Calculated properties

Calculations on tetragonal SrCoCuGe2 [I-4m2, #119] with MACE-MPA-0 (machine-learned potential) yield a lowest optical phonon frequency at Γ (imaginary shown as negative) of 70.46 1/cm.
Calculations on tetragonal WRu4 [I4/m, #87] with GGA-PBEsol yield a lowest optical phonon frequency at Γ (imaginary shown as negative) of 133.9 1/cm.